DFT results

With r2SCAN+rVV10, we obtain for C17H12F4O (P-1) a me* at 8° from the ab-plane normal of 5.8 m0 and an electron effective mass me* at 15° to [1−10] of 19 m0.

Calculations on SnAu6Mn (C2/m, no. 12) with DFT (r2SCAN) yield an elastic modulus c46 of 1.3 GPa.

With DFT (r2SCAN), we obtain for Nb8La3O24 (C2/m, no. 12) a dNN(Nb–O) of 1.91 angstrom and a dNN(La–O) of 2.57 angstrom.

With DFT (r2SCAN), we obtain for beta-LiAl (Fd-3m) a G of 41.1 GPa, a Young's modulus E of 96.9 GPa, a ν of 0.18, a density of 1.77 g/cm³, an incompressibility K of 50.4 GPa and a universal anisotropy index A^U of 1.4. As measured, it has a density of 1.725 g/cm³ (δ, cubic).

Calculations on TmGdRb2O4 (P-3m1, no. 164) with hybrid DFT (HSE06) (remark: 4f levels left out) yield a calculated smallest direct band-gap energy Eg,dir of 5.22 eV.

With DFT (r2SCAN), we obtain for AlAu6Zr (C2/m, no. 12) a dNN(Au–Al) of 2.68 angstrom and a dNN(Zr–Au) of 2.83 angstrom.

Calculations on Al5FrS8 (C2/m, no. 12) with DFT (r2SCAN) yield an electron effective mass m* of 0.63 m0.

Calculations on C3H3N5O4 (P21/c, no. 14) with r2SCAN+rVV10 yield an average partial charge on carbon by Bader partitioning of 1.06 e, an average partial charge on hydrogen by Bader partitioning of 0.18 e, an average partial charge on oxygen by Bader partitioning of -0.47 e and an average partial charge on nitrogen by Bader partitioning of -0.37 e.

With DFT (r2SCAN), we obtain for Pt2Zr2Sr (I4/mmm, no. 139) an E_form of -0.90 eV/atom.

With DFT (r2SCAN), we obtain for MoPaNa2O6 (C2/m, no. 12) a mean Na Bader volume of 8.6 Å^3, a mean Pa Bader volume of 15.9 Å^3, a mean Mo Bader volume of 9.4 Å^3 and a mean O Bader volume of 14.7 Å^3.

Calculations on NiTe5 (Cmmm) with r2SCAN+rVV10 yield a net magnetic moment μ of 0.00 Bohr magnetons per atom.

Calculations on InCuNiMn (F-43m, no. 216) with DFT (r2SCAN) yield a dNN(Mn–Cu) of 2.64 angstrom, a dNN(Mn–Ni) of 2.64 angstrom and a dNN(Ni–In) of 2.64 angstrom.